Calculated properties

DFT-r2SCAN predicts that MnFe5Rh2 [Pn-3m] has a lattice mismatch strain on InP(001) (best symmetry-preserving match) of 0.0 %, a minimal coincident interface area (MCIA) with InP(001) at 2% tolerance of 35 Å², an epitaxial strain on InP(001) (best simple symmetry-preserving lattice match) of 0.0 % and a lattice mismatch strain with the InP(001) substrate at the best simple match of 0.0 %.